formula, case, theory, remark, transition level above valence band of amorphous La2O3 (+2/0) [eV]
near-interface oxygen vacancy in a-La2O3/a-SiO2, "d = 2.2 Å from interface 2 into a-La2O3, local coordination 4 × La", TASK, one site in one model; a metastable level in HSE06; not converged with the cell's size; a lower structure may be missing; the same calculation in HSE06 missed its lab check, 3.46